Calculated properties

Task: estimate the PBEsol result for NbWCN (space group No. 25).
Answer: softest optical mode frequency at q = 0 (negative if unstable) 203.6 cm^-1

Task: estimate the PBEsol result for Sr2TiRuO6 (space group P4/mmm) (+1.5% uniaxial strain along [100]).
Answer: calculated electronic band gap 0.0 eV

Task: estimate the LDA result for NbMoCo6 (space group No. 187) (at 2.5 GPa).
Answer: average DOS within approximately ±0.2 eV of the Fermi level 0.956 states/eV per atom

Q: What does PBEsol give for BaCaVO4 (space group No. 107) (+3% biaxial strain in the (100) plane)?
A: The spin polarization near the Fermi level is 84.24 %, the maximum local spin moment is 0.705 Bohr magnetons and the average in-plane normal stress (+ tensile, − compressive) is 5.043 GPa.

Q: What does revTPSS give for MnFe2Pt (space group No. 25) (+3% uniaxial strain along [010])?
A: The net magnetization is 2.4 μ_B/atom.

Q: What does PBE+U give for RbVReO6 (space group No. 46)?
A: The formation energy from the elements is -2.3 eV/atom.

Q: What does r²SCAN give for Sr3HfZr2O9 (space group No. 123) (+2% uniaxial strain along [001])?
A: The avg. transverse strain ε_T is -0.356 %.

Q: What does PBE give for IrPt2 (space group No. 71) (+1% biaxial strain in the (001) plane)?
A: The average band velocity magnitude at E_F is 3.519 10⁵ m/s, the elastic strain energy is 3.800 meV/atom and the average in-plane normal stress (+ tensile, − compressive) is 4.287 GPa.

Q: What does PBEsol give for InGa5P6 (space group No. 156)?
A: The average electron effective mass is 0.18 mₑ.

Q: What does LDA give for CdHgTe2 (space group No. 160) (-0.5% uniaxial strain along [1-100])?
A: The calculated electronic band gap is 0.0 eV.

Q: What does PBE give for In6PAs2Sb3 (space group No. 8) (-1% biaxial strain in the (100) plane)?
A: The mean atomic volume is 26 Å^3/atom.

Q: What does LDA give for In2Al2P3Sb (space group No. 38) (Ima2 order)?
A: The calculated electronic band gap is 0.4 eV.